Calculated properties

When Sn_Al at the 180° domain wall parallel to (10-10) in hexagonal wurtzite AlN (zigzag IDB*, defect charge +1 e, 1 defect/93 Å² of domain wall) is calculated with PBEsol on r2SCAN+rVV10 geometries (remark: not checked against measurements; uncorrected for its images' field, which can attract the wall), the binding energy to the wall (positive if they attract) is 0.014 eV and the size of its energy difference between the two domains is 0.000 eV.

We ran LDA on r2SCAN+rVV10 geometries on Hf in place of Zr at the 180° domain wall on (110) in polar orthorhombic (Pca21) Hf0.5Zr0.5O2 (with the tetragonal pattern reversed and the polar layers in register, cations ordered in planes that alternate along c, charge 0, defect at (0, 0.5, 0.5) of the non-polar parent's cell, one defect per 74 Å² of wall) (remark: not checked against measurements) and found that its binding energy to the wall (positive if they attract) is 0.006 eV and its size of its energy difference between the two domains is 0.000 eV.

When a proton bound to O at the 180° domain wall on (11-20) in R3c LiTaO3 (Y-type wall, q = +1, defect at (0.625, 0.875, 0.25) in the rhombohedral cell of the paraelectric parent, 81 Å² of wall per defect) is calculated with r2SCAN on r2SCAN+rVV10 geometries (remark: not checked against measurements; the defect changes its form as the wall passes; uncorrected for its images' field, which can attract the wall), the binding energy to the wall (positive if they attract) is 0.123 eV and the size of its energy difference between the two domains is 0.007 eV.

We ran PBEsol on r2SCAN+rVV10 geometries on B_Al at the 180° domain wall parallel to (10-10) in hexagonal wurtzite AlN (zigzag IDB*, defect charge 0 e, 1 defect/185 Å² of domain wall) (remark: not checked against measurements) and found that its binding energy to the wall (positive if they attract) is 0.148 eV and its size of its energy difference between the two domains is 0.000 eV.

We ran r2SCAN on r2SCAN+rVV10 geometries on substitutional Al_Hf defect at the (110) 180° domain wall of Pca2_1 Hf0.5Zr0.5O2 (with the tetragonal pattern reversed and the polar layers in register, cations ordered in planes that alternate along c, charge -1, defect at (0.5, 0.5, 0) of the non-polar parent's cell, one defect per 74 Å² of wall) (remark: not checked against measurements; uncorrected for its images' field, which can attract the wall) and found that its binding energy to the wall (positive if they attract) is 0.127 eV and its size of its energy difference between the two domains is 0.001 eV.

We ran HSE06 on r2SCAN+rVV10 geometries on As_N at the 180° domain wall parallel to (10-10) in hexagonal wurtzite AlN (zigzag IDB*, defect charge 0 e, 1 defect/93 Å² of domain wall) (remark: not checked against measurements) and found that its binding energy to the wall (positive if they attract) is 0.038 eV and its size of its energy difference between the two domains is 0.000 eV.

We ran LDA on r2SCAN+rVV10 geometries on substitutional Si_Hf defect at the (010) 180° domain wall of Pca2_1 Hf0.5Zr0.5O2 (with the tetragonal pattern kept and the polar layers in register, cations ordered in planes that alternate along c, at -2% biaxial strain across the polar axis, charge 0, defect at (0, 0, 0) of the non-polar parent's cell, one defect per 53 Å² of wall) (remark: not checked against measurements; the wall slides freely from some places) and found that its binding energy to the wall (positive if they attract) is 0.664 eV.

When substitutional H_O defect at the (010) 180° domain wall of Pca2_1 Hf0.5Zr0.5O2 (tetragonal pattern preserved, polar layers aligned, layered cation ordering along c, charge state +1, defect at (0.25, 0.75, 0.25) in the nonpolar parent cell, 3-fold coordinated O site, one defect per 53 Å² of wall area) is calculated with r2SCAN+rVV10 (remark: not checked against measurements; uncorrected for its images' field, which can attract the wall), the binding energy to the wall (positive if they attract) is 0.064 eV and the size of its energy difference between the two domains is 0.019 eV.

We ran r2SCAN on r2SCAN+rVV10 geometries on tetragonal PbTiO3:Na (Na_Pb at a head-to-tail 90° DW, wall plane (101)) (-1 charge state, defect on the (0, 0, 0) site of the nonpolar parent phase's unit cell, one defect for every 89 Å² of wall) (remark: not checked against measurements; the periodic cell distorts the wall's potential step; uncorrected for its images' field, which can attract the wall) and found that its binding energy to the wall (positive if they attract) is 0.040 eV and its size of its energy difference between the two domains is 0.000 eV.

When Si in place of Al paired with C in place of N at the 180° domain wall on (21-30) in wurtzite AlN (an IDB* with a kink every 2½ cells, whose step moves those kinks, charge 0, defect at (0.333, 0.667, 0) and (0.333, 0.667, -0.5) of the non-polar parent's cell, one defect per 82 Å² of wall) is calculated with r2SCAN on r2SCAN+rVV10 geometries (remark: not checked against measurements), the binding energy to the wall (positive if they attract) is 0.106 eV and the size of its energy difference between the two domains is 0.760 eV.

We ran LDA on r2SCAN+rVV10 geometries on two Sc atoms substituting for Al, paired, at the 180° domain wall on (21-30) in wurtzite AlN (IDB*-type boundary kinked every 2½ cells, advancing by displacement of its kinks, defect in the 0 charge state occupying (0.333, 0.667, 0) and (-0.333, 0.333, -0.5) of the non-polar parent structure's cell, 82 Å² of wall per defect) (remark: not checked against measurements) and found that its binding energy to the wall (positive if they attract) is 0.142 eV and its size of its energy difference between the two domains is 0.001 eV.

When Ce in place of Al at the 180° domain wall on (11-20) in wurtzite AlN (the armchair inversion boundary, charge +1, one defect per 107 Å² of wall) is calculated with PBEsol on r2SCAN+rVV10 geometries (remark: not checked against measurements; uncorrected for its images' field, which can attract the wall), the binding energy to the wall (positive if they attract) is 0.114 eV and the size of its energy difference between the two domains is 0.000 eV.

We ran LDA on r2SCAN+rVV10 geometries on Y_Al at the 180° domain wall parallel to (11-20) in hexagonal wurtzite AlN (armchair IDB, q = 0, 107 Å² of boundary per defect) (remark: not checked against measurements) and found that its binding energy to the wall (positive if they attract) is 0.040 eV and its size of its energy difference between the two domains is 0.000 eV.

We ran PBEsol on r2SCAN+rVV10 geometries on a proton bound to O at the 180° domain wall on (11-20) in R3c LiNbO3 (the Y wall, charge +1, defect at (0.875, 0.25, 0.625) of the non-polar parent's rhombohedral cell, one defect per 82 Å² of wall) (remark: not checked against measurements; uncorrected for its images' field, which can attract the wall) and found that its binding energy to the wall (positive if they attract) is 0.036 eV and its size of its energy difference between the two domains is 0.002 eV.

When polar orthorhombic Pca2₁ ZrO2 with an O vacancy at the 180° domain wall on (100) (with the tetragonal pattern reversed and the polar layers in register, charge +2, defect at (0.25, 0.75, 0.25) of the non-polar parent's cell, 3-fold O site, one defect per 51 Å² of wall) is calculated with r2SCAN on r2SCAN+rVV10 geometries (remark: not checked against measurements; the wall slides freely from some places; the wall is held partway through a step, so it depends on the defects' spacing; uncorrected for its images' field, which can attract the wall), the binding energy to the wall (positive if they attract) is 1.110 eV.

When substitutional Zr_Hf defect at the (010) 180° domain wall of Pca2_1 HfO2 (with the tetragonal pattern reversed and the polar layers in register, which is locally Pbca, at -2% biaxial strain across the polar axis, charge 0, defect at (0, 0, 0) of the non-polar parent's cell, one defect per 52 Å² of wall) is calculated with HSE06 on r2SCAN+rVV10 geometries (remark: not checked against measurements), the binding energy to the wall (positive if they attract) is 0.001 eV and the size of its energy difference between the two domains is 0.001 eV.